Calculated properties

Calculations on Ti2CS (P63/mmc) with HSEsol yield an elastic tensor component C$_{33}$ of 419 GPa, an elastic tensor component C$_{44}$ of 190 GPa and an elastic tensor component C$_{66}$ of 133 GPa. With AM05, we obtain for half-Heusler SnPtTi (F-43m, cubic) a theoretical energy gap of 0.8 eV.